Simulation summary

ZnBeO2 [Pna21]
functional: r2SCAN
theoretical density: 4.89 g/cm^3
energy above the convex hull of competing phases: 27 meV atom⁻¹
cohesive energy Ec: 4.99 eV/atom

Mg3Pt2Hg [P4/mmm]
functional: r2SCAN
theoretical density: 10.73 g/cm^3
energy above the convex hull of competing phases: 4 meV atom⁻¹
cohesive energy Ec: 3.51 eV/atom
N(EF): 0.26 per eV per atom

tetragonal Ba1 Co2 Si2 [I4/mmm]
functional: r2SCAN
theoretical density: 5.49 g/cm^3
energy above the convex hull of competing phases: 18 meV atom⁻¹
N(EF): 0.29 per eV per atom

orthorhombic O6 Te1 Y2 [P2_12_12_1]
functional: r2SCAN
theoretical density: 5.61 g/cm^3
energy above the convex hull of competing phases: -120 meV atom⁻¹
cohesive energy Ec: 5.85 eV/atom

rhombohedral In2 Kr1 Se2 [R-3m], spin-unpolarized
functional: r2SCAN+rVV10
theoretical density: 4.77 g/cm^3
cohesive energy Ec: 2.68 eV/atom

tetragonal Cr1 Fe1 O6 Te1 [P-42_1m]
functional: r2SCAN
theoretical density: 5.78 g/cm^3
energy above the convex hull of competing phases: 1 meV atom⁻¹
cohesive energy Ec: 4.71 eV/atom

orthorhombic Au7 Ca3 Ge2 Sn2 [Imm2]
functional: r2SCAN
theoretical density: 10.57 g/cm^3
energy above the convex hull of competing phases: 11 meV atom⁻¹
cohesive energy Ec: 3.72 eV/atom
N(EF): 0.34 per eV per atom

trigonal Mg2 Ni2 Sn1 [P-3m1]
functional: r2SCAN+rVV10
theoretical density: 5.62 g/cm^3
energy above the convex hull of competing phases: 65 meV atom⁻¹
cohesive energy Ec: 3.56 eV/atom
N(EF): 0.48 per eV per atom

CaCoN [P42/mmc]
functional: r2SCAN
theoretical density: 4.20 g/cm^3
energy above the convex hull of competing phases: -21 meV atom⁻¹
cohesive energy Ec: 4.58 eV/atom

hexagonal Ge2 Mn6 Sm1 Sn4 [P6/mmm]
functional: r2SCAN
theoretical density: 7.73 g/cm^3
energy above the convex hull of competing phases: 23 meV atom⁻¹
N(EF): 0.56 per eV per atom

tetragonal Ni2 Sc3 [P4/mbm]
functional: r2SCAN+rVV10
theoretical density: 4.76 g/cm^3
energy above the convex hull of competing phases: 48 meV atom⁻¹
cohesive energy Ec: 4.83 eV/atom
N(EF): 0.72 per eV per atom

inverse trirutile Cr2WO6
functional: r2SCAN+U+rVV10
theoretical density: 6.86 g/cm^3
energy above the convex hull of competing phases: -28 meV atom⁻¹
measured: density = 6680 kg/m³

monoclinic Ge1 Sc2 Te4 [C2/m]
functional: r2SCAN
theoretical density: 5.31 g/cm^3
energy above the convex hull of competing phases: 53 meV atom⁻¹
cohesive energy Ec: 4.00 eV/atom

monoclinic Ba1 Pd3 Sb2 [C2/m]
functional: r2SCAN+rVV10
theoretical density: 8.44 g/cm^3
energy above the convex hull of competing phases: 29 meV atom⁻¹
cohesive energy Ec: 4.27 eV/atom
N(EF): 0.46 per eV per atom

AgZn2InTe4 [I-42m]
functional: r2SCAN+rVV10
theoretical density: 5.85 g/cm^3
energy above the convex hull of competing phases: 10 meV atom⁻¹
cohesive energy Ec: 2.82 eV/atom

monoclinic Na4 Ni3 O10 Sb2 [C2/m]
functional: r2SCAN+U
theoretical density: 5.13 g/cm^3
energy above the convex hull of competing phases: 18 meV atom⁻¹